tetragonal NiZn; DFT (PBEsol); formation energy -0.27 eV per atom
TaWCo₆ (P-6m2), -0.75% (0001) biaxial strain; DFT (LDA); volume 11.0 Å³ per atom
InGa₂Al₃P₆ (P31m); DFT (PBE); volume 21.7 Å³ per atom
KLiNb₂O₆ (C2), +0.8% (001) biaxial strain; HSE06@PBE; calculated band gap 5.57 eV